Computed values

According to PBEsol, MnBGe [P2₁/m, No. 11] (in the MnBSi lattice) has a DOS within ~0.2 eV of EF of 0.182 states/eV per atom.